{"compound": "C5H10N2O2", "space_group": "P2_1/c", "method": "r2SCAN+rVV10 shifted to the HSE06 gap", "n(0)": 1.58, "high-frequency dielectric constant": 2.50, "index of refraction at 589 nm": 1.60, "static electronic birefringence": 0.156, "Δn at 589 nm": 0.168, "Abbe number": 53}
{"compound": "Mo2ScBa3O9", "space_group": "Cm", "method": "r2SCAN+U", "mean atomic volume [Å^3/atom]": 13.7}